{"formula": "amorphous SiO2 with 4.1 OH per nm²", "case": "reaction O-H* + Ru(dmbd)(CO)3 → O-Ru(CO)3(dmbd·H)* (Ru(dmbd)(CO)3 = tricarbonyl(2,3-dimethylbutadiene)ruthenium) at a full inhibitor layer of bis(dimethylamino)dimethylsilane (bound by SiMe2(NMe2)2 + H* → SiC4H12N* + C2H7N; 2.1 per nm²), 1.45 nm² cell", "xc": "r2SCAN+rVV10", "remark": "one patch of a glass that a learned potential made; the slab has a lower form", "transition-state Bader charge of the reacting O atom [e]": -1.45, "transition-state Bader charge of the reacting H atom [e]": 0.47, "transition-state Bader charge of the reacting Ru atom [e]": 1.07, "transition-state Bader charge of the reacting C atom [e]": -0.36}
{"formula": "reduced-density amorphous InGaZnO4 (ρ = 5.24 g cm⁻³)", "case": "Zn atom (bonded to 4 O; 3.31 Å from the defect) at interstitial H (charge -1; as H on metal; nearest metals Zn at 1.6 Å, Zn at 1.7 Å, Ga at 3.0 Å, In at 3.1 Å and Zn at 3.1 Å)", "xc": "LAK on r2SCAN geometries", "remark": "such values missed their lab check; a learned potential made the glass; usually not the lowest form at this charge; includes a lasting rearrangement of the glass", "C_Q(⁶⁷Zn) [MHz]": -12.1}
{"formula": "gas-phase reaction SbCl3(py) → SbCl3 + pyridine", "case": "py: pyridine", "xc": "a collision-limit estimate on PBE0-D3(BJ)", "remark": "not checked against measurements", "log10 of the upper-bound first-order rate constant (s⁻¹) in the high-pressure limit at 200 °C": 12.4}
{"formula": "otherwise hydrogen-covered silicon (110) surface", "case": "reaction Si3H8(g) → Si2H5* + SiH3* (dissociative adsorption) at two bonded surface atoms (bare Si and bare Si), 1.25 nm² supercell", "xc": "r2SCAN+rVV10", "bond length r(Si–Si) in the reaction product (shorter of two bonds created) [Å]": 2.35, "newly formed Si–Si bond length in the product (longer of two) [Å]": 2.36}
{"formula": "free-standing (100) slab of monoclinic (P21/c) HfO2 with 6 cation layers", "case": "1 NH3(ads) per side per cell, cell area 27 Å²", "xc": "r2SCAN+rVV10", "remark": "not checked against measurements", "surface relaxation of the metal-layer spacing d_1,2 compared with the bulk crystal (first layer outermost, mean of both surfaces) [%]": -1.6, "surface relaxation of the metal-layer spacing d_2,3 compared with the bulk crystal (first layer outermost, mean of both surfaces) [%]": 0.1, "surface relaxation of the metal-layer spacing d_3,4 compared with the bulk crystal (first layer outermost, mean of both surfaces) [%]": -0.4}
{"formula": "a-Ta2O5 slab with 4.7 surface OH per nm²", "case": "reaction MoO2Br2 → MoO2Br* + Br*, surface cell area 1.27 nm²", "xc": "optB88-vdW//r2SCAN+rVV10", "remark": "r2SCAN+rVV10 missed its lab check on barriers; a higher saddle may lie on the way; includes a surface proton's move; one patch of a glass that a learned potential made; other bonds change too; the saddle may be that of another motion; the slab has a lower form", "reaction barrier from the adsorbed state [eV]": 0.05}
{"formula": "MoF3 on Mo(321)", "xc": "RPBE//rev-vdW-DF2", "remark": "the same calculation in rev-vdW-DF2 missed its lab check; some starts fell apart, so it may be short-lived", "adsorption energy (negative values indicate binding) [eV]": -3.76, "E_f [reference phases: Mo(s), HF(g), H2(g)] [eV]": -2.81}
{"formula": "clean InP(110)", "case": "reaction Ga (adatom) + In (top layer) → Ga (top layer) + In (adatom) (incorporation of an adatom), 1.47 nm² cell", "xc": "RPBE//r2SCAN+rVV10", "remark": "not checked against measurements", "incorporation energy (negative if favourable) [eV]": -0.62}
{"formula": "TiN (titanium nitride)", "sg": "Fm-3m, No. 225", "case": "migration of the Au interstitial", "xc": "optB86b-vdW on r2SCAN geometries", "remark": "not checked against measurements", "Em (3D) [eV]": 1.61, "highest saddle-point energy along the Au diffusion path relative to bulk Au [eV]": 13.55, "energy cost of the true interstitial over the most stable form, where it replaces a host atom on its site [eV]": 1.37, "interstitial migration energy Em along a path that never takes a substitutional site [eV]": 0.24}
{"formula": "ring-opening reaction of cyclo[C(CH2CH3)(O)CCCCH]* to adsorbed CH3CH2C(C)(O)CHCC over Ru(10-15)", "xc": "RPBE//rev-vdW-DF2", "remark": "the barrier may be too low, as DFT didn't follow the whole path", "activation energy from the adsorbed reactant [eV]": 0.28}
{"formula": "diamond-cubic Ge", "sg": "Fd-3m", "case": "Br on Ge's site, charge +1, no free-carrier scattering, 1e20 defects/cm³", "xc": "HSE06 (partly with r2SCAN force constants) + T-matrix and Boltzmann transport", "remark": "the same calculation in r2SCAN missed its lab check on dopants that give free carriers; rough, as its electronic state depends on the k-points; rough, as an atom is too loosely held to be harmonic", "LTC at 300 K with the defect modelled solely by its mass difference ΔM [W/m-K]": 66.2, "κL (300 K, defect IFC perturbation only) [W/m-K]": 31.1}
{"formula": "the reaction SiCl2SiCl3* → SiCl3* + SiCl2* on Si-terminated ZrSi2(021) (axes c < a < b)", "xc": "rev-vdW-DF2", "silicon–silicon distance in the transition structure (bond being broken) [Å]": 2.64, "ν‡ (magnitude of the imaginary frequency, fixed slab) [cm⁻¹]": 54, "q_ads(TS), net Bader charge [e]": -0.70, "ZPE difference between transition state and initial state [eV]": -0.04}